Fe1 H6 Li1 Na2 [P-3m1], spins parallel; DFT-PBEsol; lattice constant a: 5.057 Å; lattice constant c: 4.819 Å; density: 1.786 g/cm³; mean distance to the nearest neighbour: 1.783 Å